According to DFT (r2SCAN), an O atom (bonded to 2 In and 1 Ga; to 2 In and 2 Ga without the defect; 3.84 Å from the defect) at interstitial H (charge -1; as H on metal; nearest metals Zn at 1.6 Å, Zn at 1.7 Å, Ga at 3.0 Å, In at 3.1 Å and Zn at 3.1 Å) in a-InGaZnO4 (low density, 5.24 g/cc) (remark: not checked against measurements; a learned potential made the glass; usually not the lowest form at this charge; includes a lasting rearrangement of the glass; without the cell's charged background, about 0.2 eV higher per unit of positive charge; with the core hole its sign may differ) has an initial-state oxygen 1s core-electron binding energy minus its mean value in the film without defects of -0.19 eV and an initial-state ΔBE(O 1s) vs. the same atom without the defect of -0.39 eV.

At the DFT (r2SCAN) level, an O atom (bonded to 2 In, 1 Ga and 1 Zn; 2.99 Å from the defect) at interstitial H (charge +1; as a hydroxyl; nearest metals Ga at 2.3 Å, Ga at 2.3 Å, Zn at 2.4 Å, Zn at 2.5 Å and In at 2.6 Å) in amorphous multicomponent oxide with In, Ga and Zn cations in a mole ratio of 2:2:1 (remark: not checked against measurements; a learned potential made the glass; includes a lasting rearrangement of the glass; without the cell's charged background, about 0.2 eV higher per unit of positive charge; with the core hole its sign may differ) shows an initial-state oxygen 1s core-electron binding energy minus its mean value in the film without defects of 0.07 eV and an initial-state ΔBE(O 1s) vs. the same atom without the defect of 0.09 eV.

According to DFT (r2SCAN), an O atom (bonded to 1 Ga and 3 Zn; 3.01 Å from the defect) at interstitial H (charge -1; as H on metal; nearest metals Ga at 1.6 Å, Zn at 2.4 Å, Ga at 3.0 Å, Ga at 3.2 Å and Zn at 3.3 Å) in amorphous gallium zinc oxide with an atomic Ga:Zn ratio of 1:1 (remark: not checked against measurements; a learned potential made the glass; usually not the lowest form at this charge; without the cell's charged background, about 0.2 eV higher per unit of positive charge; with the core hole its sign may differ) has an initial-state oxygen 1s core-electron binding energy minus its mean value in the film without defects of 0.01 eV and an initial-state ΔBE(O 1s) vs. the same atom without the defect of -0.01 eV.

According to DFT (r2SCAN), an O atom (bonded to 4 In; 2.94 Å from the defect) (the lower in shift of 2 such) at interstitial H (charge +1; as a hydroxyl; nearest metals In at 2.5 Å, In at 2.6 Å, In at 2.8 Å, Ga at 3.1 Å and In at 3.1 Å) in amorphous multicomponent oxide with In, Ga and Zn cations in a mole ratio of 4:1:1 (remark: not checked against measurements; a learned potential made the glass; without the cell's charged background, about 0.2 eV higher per unit of positive charge; with the core hole its sign may differ) has an initial-state oxygen 1s core-electron binding energy minus its mean value in the film without defects of -0.41 eV and an initial-state ΔBE(O 1s) vs. the same atom without the defect of 0.17 eV.

At the DFT (r2SCAN) level, an O atom (bonded to 4 In; 3.86 Å from the defect) at interstitial H (charge +1; as a hydroxyl; nearest metals In at 2.5 Å, In at 2.6 Å, In at 2.6 Å, In at 2.9 Å and In at 3.1 Å) in amorphous multicomponent oxide with In, Ga and Zn cations in a mole ratio of 10:1:1 (remark: not checked against measurements; a learned potential made the glass; without the cell's charged background, about 0.2 eV higher per unit of positive charge; with the core hole its sign may differ) shows an initial-state oxygen 1s core-electron binding energy minus its mean value in the film without defects of -0.25 eV and an initial-state ΔBE(O 1s) vs. the same atom without the defect of -0.05 eV.

According to DFT (r2SCAN), an O atom (bonded to 1 In and 3 Zn; 3.09 Å from the defect) at an O vacancy (charge +2; the missing O was bonded to 1 In, 1 Ga and 2 Zn; nearest metals Ga at 1.9 Å, In at 2.4 Å, Zn at 2.4 Å, Zn at 2.9 Å and Zn at 3.0 Å) in amorphous multicomponent oxide with In, Ga and Zn cations in a mole ratio of 3:1:2 (remark: not checked against measurements; a learned potential made the glass; includes a lasting rearrangement of the glass; without the cell's charged background, about 0.2 eV higher per unit of positive charge; with the core hole its sign may differ) has an initial-state oxygen 1s core-electron binding energy minus its mean value in the film without defects of 0.34 eV and an initial-state ΔBE(O 1s) vs. the same atom without the defect of 0.17 eV.

At the DFT (r2SCAN) level, an O atom (bonded to 1 In, 1 Ga and 1 Zn; 3.30 Å from the defect) at interstitial H (charge +1; as a hydroxyl; nearest metals Ga at 2.4 Å, Zn at 2.7 Å, Zn at 2.8 Å, Zn at 2.9 Å and Ga at 3.0 Å) in amorphous multicomponent oxide with In, Ga and Zn cations in a mole ratio of 3:1:1 (remark: not checked against measurements; a learned potential made the glass; without the cell's charged background, about 0.2 eV higher per unit of positive charge; with the core hole its sign may differ) shows an initial-state oxygen 1s core-electron binding energy minus its mean value in the film without defects of 0.18 eV and an initial-state ΔBE(O 1s) vs. the same atom without the defect of 0.20 eV.

According to DFT (r2SCAN), an O atom (neighbours Ga at 1.85 Å (which has 4 O), Ga at 1.94 Å (4 O), Ga at 1.98 Å (4 O); 2.43 Å from the defect) at an O vacancy (charge +2; the missing O was bonded to 2 In and 1 Ga; nearest metals Ga at 2.0 Å, Ga at 2.4 Å, In at 2.4 Å, In at 3.0 Å and Ga at 3.0 Å) in amorphous multicomponent oxide with In, Ga and Zn cations in a mole ratio of 1:3:2 (remark: not checked against measurements; a learned potential made the glass; includes a lasting rearrangement of the glass; without the cell's charged background, about 0.2 eV higher per unit of positive charge; with the core hole its sign may differ) has an initial-state oxygen 1s core-electron binding energy minus its mean value in the film without defects of 0.97 eV and an initial-state ΔBE(O 1s) vs. the same atom without the defect of 0.87 eV.

At the DFT (r2SCAN) level, an O atom (bonded to 2 In and 2 Zn; 3.03 Å from the defect) at interstitial H (charge -1; as a hydroxyl; nearest metals Zn at 2.5 Å, Zn at 2.5 Å, In at 2.5 Å, Zn at 2.6 Å and Zn at 2.8 Å) in amorphous indium zinc oxide with an atomic In:Zn ratio of 1:2 (remark: not checked against measurements; a learned potential made the glass; metals trap two of the electrons, and in HSE06 such forms are almost never as stable as charge +1; without the cell's charged background, about 0.2 eV higher per unit of positive charge; with the core hole its sign may differ) shows an initial-state oxygen 1s core-electron binding energy minus its mean value in the film without defects of -0.07 eV and an initial-state ΔBE(O 1s) vs. the same atom without the defect of -0.18 eV.

At the DFT (r2SCAN) level, an O atom (bonded to 3 In and 1 Zn; 2.65 Å from the defect) at interstitial H (charge -1; as a hydroxyl; nearest metals Zn at 2.6 Å, In at 2.7 Å, In at 2.8 Å, Zn at 2.9 Å and In at 3.1 Å) in amorphous indium zinc oxide with an atomic In:Zn ratio of 2:1 (remark: not checked against measurements; a learned potential made the glass; it may ionize in a larger cell; metals trap two of the electrons, and in HSE06 such forms are almost never as stable as charge +1; without the cell's charged background, about 0.2 eV higher per unit of positive charge; with the core hole its sign may differ) shows an initial-state oxygen 1s core-electron binding energy minus its mean value in the film without defects of -0.18 eV and an initial-state ΔBE(O 1s) vs. the same atom without the defect of -0.09 eV.

According to DFT (r2SCAN), an O atom (bonded to 1 In, 1 Ga and 1 Zn; 2.92 Å from the defect) at an O vacancy holding one H (charge +1; as H on metal; the missing O was bonded to 2 In and 2 Zn; nearest metals Zn at 2.2 Å, In at 2.2 Å, Zn at 2.6 Å, Zn at 2.6 Å and In at 2.7 Å) in amorphous multicomponent oxide with In, Ga and Zn cations in a mole ratio of 5:1:6 (remark: not checked against measurements; a learned potential made the glass; without the cell's charged background, about 0.2 eV higher per unit of positive charge; with the core hole its sign may differ) has an initial-state oxygen 1s core-electron binding energy minus its mean value in the film without defects of 0.17 eV and an initial-state ΔBE(O 1s) vs. the same atom without the defect of 0.25 eV.

According to DFT (r2SCAN), an O atom (bonded to 2 Ga and 1 Zn; to 3 Ga without the defect; 2.59 Å from the defect) at an O vacancy holding one H (charge -1; as H on metal; the missing O was bonded to 3 Ga; nearest metals In at 1.6 Å, Zn at 1.7 Å, In at 2.6 Å, Ga at 2.7 Å and Zn at 3.9 Å) in amorphous In-Ga-Zn oxide (In:Ga:Zn = 1:2:1) (remark: not checked against measurements; a learned potential made the glass; metals trap two of the electrons, and in HSE06 such forms are almost never as stable as charge +1; without the cell's charged background, about 0.2 eV higher per unit of positive charge; with the core hole its sign may differ) has an initial-state oxygen 1s core-electron binding energy minus its mean value in the film without defects of -0.19 eV and an initial-state ΔBE(O 1s) vs. the same atom without the defect of -0.33 eV.

At the DFT (r2SCAN) level, an O atom (bonded to 3 Ga; 2.89 Å from the defect) at interstitial H (charge +1; as a hydroxyl; nearest metals Ga at 2.4 Å, Ga at 2.7 Å, In at 2.7 Å, Zn at 2.8 Å and Ga at 2.9 Å) in amorphous multicomponent oxide with In, Ga and Zn cations in a mole ratio of 2:3:1 (remark: not checked against measurements; a learned potential made the glass; without the cell's charged background, about 0.2 eV higher per unit of positive charge; with the core hole its sign may differ) shows an initial-state oxygen 1s core-electron binding energy minus its mean value in the film without defects of -0.79 eV and an initial-state ΔBE(O 1s) vs. the same atom without the defect of 0.05 eV.

At the DFT (r2SCAN) level, an O atom (bonded to 3 In and 1 Zn; 2.81 Å from the defect) at interstitial H (charge +1; as a hydroxyl; nearest metals Zn at 2.3 Å, In at 2.6 Å, In at 2.6 Å, Zn at 2.6 Å and In at 3.0 Å) in amorphous multicomponent oxide with In, Ga and Zn cations in a mole ratio of 4:2:3 (remark: not checked against measurements; a learned potential made the glass; the structure isn't a minimum in HSE06; includes a lasting rearrangement of the glass; without the cell's charged background, about 0.2 eV higher per unit of positive charge; with the core hole its sign may differ) shows an initial-state oxygen 1s core-electron binding energy minus its mean value in the film without defects of -0.15 eV and an initial-state ΔBE(O 1s) vs. the same atom without the defect of 0.08 eV.

According to DFT (r2SCAN), an O atom (bonded to 3 In; 3.47 Å from the defect) at interstitial H (charge -1; as a hydroxyl; nearest metals In at 2.6 Å, In at 2.7 Å, In at 2.8 Å, In at 2.9 Å and In at 2.9 Å) in amorphous form of In2O3 (remark: not checked against measurements; a learned potential made the glass; it may ionize in a larger cell; metals trap two of the electrons, and in HSE06 such forms are almost never as stable as charge +1; includes a lasting rearrangement of the glass; without the cell's charged background, about 0.2 eV higher per unit of positive charge; with the core hole its sign may differ) has an initial-state oxygen 1s core-electron binding energy minus its mean value in the film without defects of -0.21 eV and an initial-state ΔBE(O 1s) vs. the same atom without the defect of 0.01 eV.